Computed values

Crystal; Symmetry; Method; Energy of formation [eV/atom]
AsFI2; Cm; rev-vdW-DF2; -1.02
In₂SSe₂; P-3m1, #164; rev-vdW-DF2; -0.51
HfTa₃Mo₄; P4/mmm, #123; DFT (r2SCAN); -0.13
HgIrF₆; R-3, #148; hybrid DFT (HSE06); -1.58
manganese tetraboride; Immm, #71; DFT (PBEsol); -0.32
In₃GaTeSe₃; R3m, #160; PET-OMat-S+D3(BJ) (machine-learned potential); -0.42
GaAl₃As₂P₂; Pm, #6; SevenNet-0 (machine-learned potential); -0.52
Cd₆Co; R-3, #148; SevenNet-l3i5 (machine-learned potential); 0.12